formula & space group & system & functional & density of states within about 0.4 eV of the Fermi level [states/eV per atom] & spin polarisation near the Fermi level [%] & net spin moment of the cell [μB] & largest spin moment on one atom [μB] \\
\hline
Mo3VSe4Te4 & P1 & neutral Te vacancy (site 3 of 4), 24-atom cell & HSE06 & 0.171 & -17.02 & 1.5 & 1.462 \\